With r²SCAN, we obtain for Fe2O3 (1 2 1) (Imm2) (remark: may be polar) a surface energy γ of 0.92 J/m^2. Measurements on Fe2O3 (R-3c) find a mean surface energy of 1.35 J/m² (300 K).
With r²SCAN, we obtain for the (211) surface of Ba3B2N4 (Pm-3m) a surface energy γ of 1.85 J/m^2.
With r²SCAN, we obtain for the (20-1) surface of ThB4O8 (C2/c) a surface energy γ of 1.08 J/m^2.
Calculations on TaFeCo (0 1 3) (Imma) with r²SCAN yield a surface energy γ of 2.84 J/m^2.
With r²SCAN, we obtain for alpha-NbPd3 (1 1 1) a surface energy γ of 2.15 J/m^2.
Calculations on the (11-20) surface of Sc7AlO12 (R-3) with r²SCAN (remark: may be polar) yield a surface energy γ of 1.78 J/m^2.
With r²SCAN+rVV10, we obtain for Ga4GeSiTe4 (01-14) (P3m1) (remark: may be polar) a surface energy γ of 0.70 J/m^2.
Calculations on Ag8PbMg16CdGa6S32 (2 2 1) (P-42m) with r²SCAN (remark: perhaps lowered by a distortion) yield a surface energy γ of 0.69 J/m^2.
With r²SCAN+rVV10, we obtain for La2Zn3Cl12 (0 1 0) (C2/c) a surface energy γ of 0.26 J/m^2.
Calculations on Ta2B (01-12) (P-3m1) with r²SCAN yield a surface energy γ of 2.76 J/m^2.
With r²SCAN, we obtain for the (2 0 1) face of MgZnAlO2(BO3) (Pbam) a surface energy γ of 1.15 J/m^2.
Calculations on the (11-20) surface of LuAg3Sc2S6 (P31m) with r²SCAN yield a surface energy γ of 0.61 J/m^2.